{"formula": "monoclinic AgAlCdTe₃", "sg": "Cm", "xc": "r²SCAN", "remark": "without LO-TO splitting", "highest phonon wavenumber at q = 0 (without LO–TO splitting) [cm⁻¹]": 327}